DFT results

Q: What does r2SCAN ΔSCF on r2SCAN+rVV10 geometries give for a Sn atom (bonded to 4 O) of gaseous tetramethoxotin (Sn(OMe)4) (isolated gas-phase molecule)?
A: The core-level Sn 3d5/2 binding-energy shift (relative to Sn bonded to 4 C in gaseous SnMe4) is 1.56 eV, the initial-state part of the Sn 3d5/2 shift (relative to Sn bonded to 4 C in gaseous SnMe4) is 1.25 eV and the final-state (screening) part of the Sn 3d5/2 shift (relative to Sn bonded to 4 C in gaseous SnMe4) is 0.31 eV.

Task: estimate the RPBE//r2SCAN+rVV10 result for the etch step (*NH)2(*O)Si(OH) + HF(g) → (*NH)2SiF(OH) + *OH (HF breaking the Si-O back bond, with a neighbouring group of the surface as the proton's relay) on amorphous Si2N2O surface bearing 1.7 NH2 groups, 3.4 OH groups and 3.4 NH groups per square nanometer (cleavage of the 1.66 Å bond of the Si initially coordinated by O at 1.62 and 1.66 Å and N at 1.70 and 1.73 Å, cell area 1.18 nm²) (remark: not checked against measurements; its edge-sharing tetrahedra may be unusually reactive; one patch of a glass that a learned potential made; one site of one small amorphous model; the surface is metastable, as it has a lower form).
Answer: product energy relative to the separated reactants -0.28 eV

Task: estimate the ωB97M-V//ωB97X-D3(BJ) result for H⁺ elimination from GaH2Cl⁺ in vacuum to yield GaHCl (remark: not checked against measurements).
Answer: reaction energy for dissociation at 0 K 6.08 eV

Task: estimate the hybrid DFT (HSE06) result for substitutional cobalt (Co_Si) in Si (charge -2, spin 3/2, about Td symmetry, nucleus: Si with 4 Si at 2.36 Å, 5.44 Å from the atom with the most spin, mean of 6 alike) (remark: sensitive to the k-mesh; the isotropic part lacks core polarization).
Answer: isotropic hyperfine constant a(²⁹Si) -0.32 MHz and ²⁹Si anisotropic hyperfine parameter b (with A∥ = a + 2b) -0.09 MHz

Q: What does HSE06 on r2SCAN geometries give for a Zn atom (bonded to 4 O at 1.91 to 2.12 Å) in amorphous In-Zn-O with In:Zn = 2:1 (non-defective cell, melt-quench realization 1) (remark: such values missed their lab check; a learned potential made the glass)?
A: The ⁶⁷Zn quadrupolar coupling constant C_Q is 21.6 MHz.

Task: estimate the r2SCAN+rVV10 result for hydroxylated monoclinic HfO2(001), with 7.6 bridging OH per nm², after adsorbing 0.9 HCl per nm² (1.05 nm² cell).
Answer: ⟨q_Bader⟩, added Cl, CN_Hf = 1 -0.74 e and mean Cl-Hf bond distance for added Cl coordinated to 1 Hf 2.614 Å

Task: estimate the PBE0-D3(BJ)/SMD//B3LYP-D4 result for Si–N bond cleavage by F⁻ in the silicon nitride cluster model Si(NH2)F2-N(SiH3)2 in aqueous solution (1 M etchant, 3 more waters treated explicitly, associative channel, distinct from the lowest-lying path found) (remark: this method missed its lab check; ωB97M-V's Si-N barriers are far below those from measured etch rates).
Answer: Gibbs free energy of activation ΔG‡ at 25 °C for the greatest climb from the reactants or any previously reached minimum 65.0 kJ mol⁻¹

Q: What does r2SCAN+rVV10 give for H2O/a-SiO2 (dried surface, strained exposed Si, 1.4 free OH nm⁻²) (molecular adsorption, coverage 0.69 nm⁻²) (remark: one small patch, and a learned potential made the glass; the surface is metastable, as it has a lower form; at best metastable, as a reacted form is lower in r2SCAN+rVV10)?
A: The shortest bond length between an O atom of the adsorbate and an Si atom of the surface is 1.81 Å, the minimum H···O distance of the O–H···O hydrogen bonds donated by the adsorbate is 1.65 Å and the largest Δr(O–H) upon adsorption is 0.047 Å.

Task: estimate the PBEsol + Landauer transport result for the Σ25 (430)[001] symmetric tilt grain boundary in CsCl-type NiAl (remark: the same calculation in r2SCAN missed its lab check on pure metals' clean boundaries; may depend on the cell's size).
Answer: specific resistance (resistance × area) 0.441 fΩ m², average reflection probability R 31.3 % and G/A (Landauer) 0.7090 ×10¹⁵ S/m²

Task: estimate the ωB97X-D3(BJ) result for gaseous TaHF⁺ (triplet, cation of: fluorohydridotantalum).
Answer: harmonic wave number ν̃ of vibration 1 of 3 in order of increasing energy 504 cm^-1, harmonic wave number ν̃ of vibration 2 of 3 in order of increasing energy 795 cm^-1 and harmonic wave number ν̃ of vibration 3 of 3 in order of increasing energy 2015 cm^-1

Q: What does DFT-PBEsol give for the polar Pca2₁ phase of HfO2 with 6.25 cat.% Si (biaxially strained (-2%) (111) film, one Hf30Si2O64 special quasi-random supercell, monodomain state, direction 1 the long axis and direction 3 the polar axis, with P measured from fluorite) (remark: not checked against measurements)?
A: The 33 component of the piezoelectric stress tensor e is -2.13 C/m2, the 31 component of the piezoelectric stress tensor e is -2.08 C/m2, the 32 component of the piezoelectric stress tensor e is -1.89 C/m2, the 15 component of the piezoelectric stress tensor e is -0.41 C/m2 and the 24 component of the piezoelectric stress tensor e is 0.94 C/m2.

Task: estimate the rev-vdW-DF2 result for CoCl2 adsorbed on Al/Co-terminated CoAl(110).
Answer: closest Co(ads)–Al(surf) contact 2.31 Å, shortest adsorbate-surface Co-Co bond length 2.58 Å, closest Cl(ads)–Co(surf) contact 2.30 Å and d(Co–Cl) in the adsorbate 2.15 Å

Task: estimate the LDA on r2SCAN+rVV10 geometries result for a free-standing (10-10) film of 12 cation layers cut from α (corundum, R-3c) Al2O3 (indexed on a 4.8 × 4.8 × 13.0 Å cell, with 2 H2O taken up on each face per 62 Å² cell) (remark: the same calculation in r2SCAN+rVV10 missed its lab check).
Answer: specific surface energy (mean of both faces, relative to the crystal and free H2O at 0 K) 1.3 J m⁻² and ΔE_ads per H2O vs. the bare slab (exothermic if negative) -2.574 eV

Q: What does transition-state theory with Eckart tunneling on PW6B95-D3(BJ)//ωB97X-D3(BJ) give for the gas-phase oxygen atom transfer (OAT) reaction of Ni(CO)3 with N2O forming NiO(CO)3 and N2 (remark: the same calculation in ωB97M-V missed its lab check on rates; needs a change of spin, so may be far slower; a far lower saddle may exist; a path in another spin may be far faster)?
A: The log10 k (k in cm³ molecule⁻¹ s⁻¹, 100 °C, triplet path, high-pressure limit) is -39.5, the log10 k (k in cm³ molecule⁻¹ s⁻¹, 200 °C, triplet path, high-pressure limit) is -33.7, the log10 k (k in cm³ molecule⁻¹ s⁻¹, 300 °C, triplet path, high-pressure limit) is -29.9 and the log10 k (k in cm³ molecule⁻¹ s⁻¹, 400 °C, triplet path, high-pressure limit) is -27.2.

Task: estimate the DFT-PBEsol result for Sc-substituted polar orthorhombic ZrO2 with Sc on 6.25% of cation sites and 1.56% of the O sites vacant to compensate it (film constrained in plane to the (001) net of the polar phase, biaxially strained by +1%, own lowest-energy orientation, alloy modeled by one Zr30Sc2O63 SQS) (remark: not checked against measurements).
Answer: smallest pseudocubic lattice constant 5.024 Å, intermediate pseudocubic lattice parameter 5.100 Å and maximum pseudocubic lattice parameter 5.299 Å

Task: estimate the rev-vdW-DF2 result for the RuOF4 adsorbate on Ru(0001).
Answer: shortest adsorbate-surface Ru-Ru bond length 2.46 Å, closest F(ads)–Ru(surf) contact 2.10 Å, closest O(ads)–Ru(surf) contact 2.01 Å, longest Ru-F bond length in the adsorbate 2.09 Å and d(Ru–O) in the adsorbate 2.06 Å

Task: estimate the RPBE on r2SCAN+rVV10 geometries result for Sb single atom + 2 V_S2 (adjacent columns) in free-standing 1H-WS2 monolayer (remark: the same calculation in r2SCAN+rVV10 missed its lab check).
Answer: E_bind at the most favourable binding site, free-atom reference, positive when bound 2.25 eV, saddle-point energy for permeation relative to the free atom 2.05 eV, ΔE at the most stable site, relative to an adatom on the defect-free sheet -2.34 eV and energy relative to an adatom on the pristine sheet at the transition state for passing through 1.96 eV

Task: estimate the ωB97M-V//ωB97X-D3(BJ) result for the gas-phase ion-pair formation e⁻ + Ir(MeCp)(CO)2 → Ir(CO)2⁻ + MeCp⁺ + e⁻ (remark: not checked against measurements; far from the other functionals; a ground state's spin is unsure).
Answer: 0 K thermochemical threshold energy 10.37 eV

Task: estimate the DD-r2SCAN result for nickel replacing indium (Ni_In) in bixbyite In2O3 (space group Ia-3) (In sublattice position coordinated by 6 O atoms, mean separation 2.18 Å, total spin magnetization 1 μB (charge state 0), 2 μB (charge state -1)) (remark: such values missed their lab check).
Answer: full width at half maximum of the emission band at 0 K for electron capture at charge 0 0.58 eV

Task: estimate the r2SCAN+rVV10 result for the reaction [C5H14NSi]* + HfCl4 → Cl* + [C5H14NSi]HfCl3* at a full inhibitor layer of (dimethylamino)trimethylsilane (bound by SiMe3(NMe2) → SiC5H14N* + ½ H2; 2.0 per nm²) on Mo (110), bare (lateral cell area: 1.54 nm²).
Answer: atoms-in-molecules (AIM) charge of the reacting Mo atom at the transition state 0.10 e, atoms-in-molecules (AIM) charge of the reacting N atom at the transition state -1.45 e, atoms-in-molecules (AIM) charge of the reacting Hf atom at the transition state 2.36 e and atoms-in-molecules (AIM) charge of the reacting Cl atom at the transition state -0.73 e

Task: estimate the LAK on r2SCAN geometries result for an In atom (bonded to 5 O; 2.95 Å from the defect) at interstitial H (charge +1; as a hydroxyl; nearest metals Ga at 2.5 Å, In at 2.8 Å, In at 2.9 Å, In at 3.0 Å and In at 3.0 Å) in low-density amorphous InGaZnO4 (4.75 g/cm³) (remark: such values missed their lab check, which had only other elements; a learned potential made the glass; includes a lasting rearrangement of the glass).
Answer: ¹¹⁵In C_Q 78 MHz

Task: estimate the r2SCAN+rVV10 result for polar orthorhombic (Pca21) Hf0.5Zr0.5O2 with Sc on 6.25% of the cation sites, compensating vacancies on 1.56% of the O sites and uncompensated vacancies on 3.12% of the O sites (stress-free, one quasi-random Hf15Zr15Sc2O61 cell, single domain, axis 1 the long one and 3 along the polarization as counted from fluorite) (remark: not checked against measurements).
Answer: elastic tensor component C11 364 GPa, elastic tensor component C22 376 GPa, elastic tensor component C33 366 GPa, elastic tensor component C23 126 GPa, elastic tensor component C13 113 GPa and elastic tensor component C12 147 GPa

Q: What does PBEsol ΔSCF on r2SCAN+rVV10 geometries give for a Mo atom (in Cl4Mo; bonded to 4 Cl, and to 3 Rh of the surface) of the adsorbed product of the step MoCl5 → MoCl4* + Cl* on bare (111)-oriented rhodium surface (adsorbed at a surface density of 1.01 × 10¹⁴ per cm²) (remark: its lab check passed, but had no case like this; its calibration, in a metal, may not carry over; the product may have lower forms; about the mean of a spin-split line; less sure for a transition metal in a compound)?
A: The Mo 3d5/2 core-level binding energy relative to EF (calibrated against one experimental peak) is 228.37 eV.

Q: What does scalar-relativistic ωB97M-V give for the calcium–lutetium neutral-atom pair in isolation (state: lowest found, energy reference: free atoms) (remark: not checked against measurements)?
A: The E_int at R = 2.2 Å is 2.530 eV, the E_int at R = 2.4 Å is 1.474 eV, the E_int at R = 2.6 Å is 0.849 eV and the E_int at R = 2.8 Å is 0.528 eV.

Q: What does r2SCAN+rVV10 give for wurtzite AlN alloyed with Zn and V at 4.17% and 2.08% of the cation sites, respectively (zero pressure, one Al45Zn2VN48 SQS, single-domain state) (remark: this method missed its lab check)?
A: The piezoelectric strain constant d33 is 5.4 pm/V, the piezoelectric strain constant d31 is -2.2 pm/V, the piezoelectric strain constant d15 is -2.5 pm/V and the piezoelectric strain coefficient d33,f of a laterally clamped film, along c is 4.06 pm/V.

Q: What does r2SCAN+rVV10 give for boron-doped wurtzite Al0.75Sc0.25N (12.5% of cation sites) (stress-free, single Al30Sc12B6N48 special quasirandom structure, lowest-barrier path found without constraints for polarization reversal in 48 formula units)?
A: The average volume per cation in the transition-state structure is 21.50 Å^3, the saddle-point c/a ratio is 1.517 and the computed band gap Eg (at the transition state) is 2.6 eV.

Q: What does ωB97M-V//ωB97X-D3(BJ) give for the gas-phase reaction CoCp2 + Si(NH2)4 → Co(NHSi(NH2)3)Cp + CpH (second reactant: a molecular model of an amino group; surface modeled: silicon nitride) (remark: not checked against measurements; the new group bends back onto the metal, which a surface may not allow; a ground state's spin is unsure)?
A: The molar reaction enthalpy ΔrH at T = 298 K is 70.9 kJ mol⁻¹, the reaction free energy ΔG at 100 °C and 1 bar is 55.1 kJ mol⁻¹, the reaction free energy ΔG at 200 °C and 1 bar is 51.6 kJ mol⁻¹, the reaction free energy ΔG at 300 °C and 1 bar is 48.2 kJ mol⁻¹ and the reaction free energy ΔG at 400 °C and 1 bar is 44.9 kJ mol⁻¹.

Task: estimate the RPBE result for substitutional vanadium in Cu (remark: the same calculation in PBEsol missed its lab check).
Answer: elastic dipole P, with Pij = P δij (positive for expansion of the host) 2.7 eV

Q: What does scalar-relativistic Hartree-Fock give for the tin–platinum neutral-atom pair in isolation (state: lowest found, energy reference: free atoms) (remark: not checked against measurements; lacks spin-orbit coupling, which matters here)?
A: The E_int at R = 1.1 Å is 205.6 eV, the E_int at R = 1.2 Å is 134.0 eV, the E_int at R = 1.3 Å is 87.65 eV, the E_int at R = 1.4 Å is 56.81 eV, the E_int at R = 1.5 Å is 36.32 eV and the E_int at R = 1.6 Å is 22.67 eV.

Q: What does r2SCAN on HSE06 geometries give for hydrogen at an interstitial site neighboring hydrogen at an interstitial site (H_i–H_i) in monoclinic ZrO2 (charge +1, spin 1/2, about C1 symmetry, nucleus: Zr with 7 O at 2.05 to 2.29 Å, 3.32 Å from the atom with the most spin) (remark: not checked against measurements; this charge is never the stable one)?
A: The ⁹¹Zr quadrupole coupling constant CQ is -21.9 MHz.

Q: What does non-spin-polarized r2SCAN+rVV10//rev-vdW-DF2 in VASP give for the reaction HCOOH* → COOH* + H* on Ir(211) (remark: the same calculation in rev-vdW-DF2 missed its lab check; these minima needn't be the lowest)?
A: The ETS − E_min, with min the local minimum just before the transition state is 0.014 eV and the activation energy for the back reaction from the local minimum just after the saddle point is 1.179 eV.

Q: What does PBE0-D3(BJ) give for the gas-phase reaction W(SiMe3)Cl5 → WCl5 + SiMe3 (remark: not checked against measurements; spin-orbit coupling is treated only roughly)?
A: The bond dissociation enthalpy, ΔH_298 is 132.7 kJ mol⁻¹ and the ΔS of reaction at T = 298 K and p = 1 bar is 171 J/(mol K).